{"compound": "Ru", "space_group": "P63/mmc", "system": "Ni on Ru's site, 96-site supercell", "method": "r²SCAN", "Ni magnetic moment [Bohr magnetons]": 0.00}